Computed values

compound	symmetry	case	method	remark	result
Y2ScGaN4	Cmmm	-	r2SCAN	-	B_0 173 GPa
C2N2S2Se	Pnma	at 1.5 GPa	evGW0@PBEsol	-	calculated smallest direct gap 4.248 eV
TaCr4Al3	P4/mmm	-	PET-OMat-S (machine-learned potential)	-	B_0 138 GPa
Mn2GeCl6	C2/m	spins parallel	CAM-B3LYP	-	magnetic moment per atom 1.11 Bohr magnetons per atom
LaCuGe	P-6m2	+1.5% biaxial strain in the (0001) plane	WC	without LO-TO splitting	ω_max(Γ) 223 cm-1
SiH3Cl	Cmc21	at 1 GPa	HSE06+D3	doubtful	hole effective mass (harmonic mean over directions) 1.404 m_e
PbZrP2O8	C2/m	-	rSCAN	doubtful	conduction-band effective mass 1.84 m_e
Ta3Nb4C2N5	R3m	at 4 GPa	PBEsol	-	density of states within about 0.4 eV of the Fermi energy 0.386 states/eV per atom
AlB3N2P2	-	sheet	N12-SX	-	calculated smallest direct gap 3.259 eV
Pt2In	P63/mmc	+2% biaxial strain in the (0001) plane	PBEsol	-	density of states within about 0.2 eV of the Fermi energy 0.389 states/eV per atom; elastic strain energy 17.08 meV/atom; half-trace of the in-plane stress tensor (compression negative) 7.843 GPa
ordered Nb2.5Ta0.5W2	P4/mmm	-	N12	-	density of states within about 0.2 eV of the Fermi energy 0.840 states/eV per atom
ZrTa4Mo	Amm2	-	WC	-	density of states within about 0.2 eV of the Fermi energy 1.331 states/eV per atom
In5GaAs3Sb3	Pmm2	-	WC	-	cell volume per atom 30.9 Å^3/atom
CoPdNi2Si4	Pm	+3% biaxial strain in the (001) plane	GFN1-xTB (tight binding)	-	elastic strain energy 12.03 meV/atom; half-trace of the in-plane stress tensor (compression negative) 4.463 GPa
Sc5Pt4Sn	P4/mmm	-	PBEsol	-	calculated band gap 0.00 eV
ordered Al0.8Ga0.2P	I-4	-	PBEsol	-	hole effective mass (harmonic mean over directions) 0.318 m_e; G_Hill 47.02 GPa; modulus of elasticity (Hill average) 119.4 GPa; elastic modulus C11 139.5 GPa; elastic modulus C12 54.78 GPa